Calculated properties

reaction MoCp(CO)2(NO)* → Mo(CO)2(NO)* + (Cp)* on Mo(110) precovered with 9.1 CO per nm², 1.75 nm² cell
functional: rev-vdW-DF2
remark: this method missed its lab check on clean surfaces' barriers; an adsorbed state may be short-lived; a lower path may have been missed; only an estimate, as no saddle converged
activation barrier from the adsorbed reactant: 4.66 eV